amorphous SiO₂ surface with an OH density of 4.1 nm⁻², (1,3-cyclohexadiene)(methylcyclopentadienyl)iridium adsorbed on a full inhibitor layer of (dimethylamino)trimethylsilane (bound by SiMe3(NMe2) + H* → SiC3H9* + C2H7N; 2.8 per nm²), less one molecule per cell,, 1.45 nm² cell
functional: HSE06-D3(BJ)//r2SCAN+rVV10
remark: not checked against measurements; one patch of a glass that a learned potential made; the slab has a lower form
molecular adsorption energy (negative if bound): -0.79 eV

bare TiN(100) surface, dicarbonyl(cyclopentadienyl)(ethyl)ruthenium adsorbed on a full inhibitor layer of butanethiol (bound by BuSH → C4H9S* + ½ H2; 5.6 per nm²), less one molecule per cell,, 1.78 nm² cell
functional: r2SCAN+rVV10
remark: not checked against measurements; its electronic state is in doubt; the reference layer relaxed to a lower form
molecular adsorption energy (negative if bound): -0.50 eV

bare Cu(111), TiBr4 adsorbed on a full inhibitor layer of aniline (bound by aniline → C6H6N* + ½ H2; 5.4 per nm²), less one molecule per cell,, 1.48 nm² cell
functional: r2SCAN+rVV10
remark: not checked against measurements
molecular adsorption energy (negative if bound): -0.43 eV

amorphous HfO₂ surface with an OH density of 6.7 nm⁻², tetrakis(dimethylamido)hafnium adsorbed on a full inhibitor layer of isopropanol (bound by iPrOH + OH* → C3H7O* + H2O; 5.0 per nm²), 1.19 nm² cell
functional: optB88-vdW//r2SCAN+rVV10
remark: not checked against measurements; one patch of a glass that a learned potential made
molecular adsorption energy (negative if bound): -1.00 eV